DFT results

1. LiAsF6 (R-3, rhombohedral), +2% (10-10) biaxial strain: DFT-PBE conduction-band effective mass 1.27 m_e
2. La2PbZrO6 (R-3, rhombohedral): r2SCAN+rVV10 conduction-band effective mass 1.67 m_e
3. spinel Y2CdS4, +1% (001) biaxial strain: vdW-DF-cx conduction-band effective mass 0.22 m_e
4. Y4Ga3AlN8 (P-4): DFT-PBE conduction-band effective mass 0.30 m_e
5. spinel Ni2GeO4, (001) plane strained biaxially by +1.5%, remaining dimensions unchanged: DFT (r2SCAN) conduction-band effective mass 0.34 m_e
6. LuZn3PAs2 (P-6m2), +1% uniaxial strain along [0001]: rev-vdW-DF2 conduction-band effective mass 0.07 m_e
7. BaO6BrCl (Cc), +0.8% biaxial strain in the (010) plane: PBE+D3 (remark: doubtful) conduction-band effective mass 1.75 m_e
8. KH3F4 (R-3c, rhombohedral), [1-100] axis strained uniaxially by +3%: DFT-PBE conduction-band effective mass 0.61 m_e
9. Pb2LaTaO6 (C2/m), on the lattice of Ba2LaTaO6: revPBE conduction-band effective mass 0.38 m_e
10. Mg2GeZnO4 (Amm2, orthorhombic): DFT-PBE conduction-band effective mass 0.81 m_e
11. W2MoS6, sheet, uniaxially strained by +4.8% along a shortest lattice vector: DFT-PBEsol conduction-band effective mass 0.35 m_e
12. CsHgAs3O6 (R3, rhombohedral): DFT (r2SCAN) conduction-band effective mass 1.02 m_e
13. wurtzite CdS (P63mc, hexagonal), +1.2% (11-20) biaxial strain: DFT-PBEsol conduction-band effective mass 0.12 m_e; vs measured: unstrained CdS (hexagonal, P63mc): electron mass 0.21 m_e
14. Sc3InN4 (Pm-3m, cubic), -0.8% (001) biaxial strain: DFT-PBE conduction-band effective mass 0.31 m_e
15. cubic perovskite CaHfO3 (Pm-3m): DFT (r2SCAN) conduction-band effective mass 0.51 m_e
16. BeSc2P2S (P-6m2, hexagonal), external pressure of 3 GPa: DFT (r2SCAN) conduction-band effective mass 0.59 m_e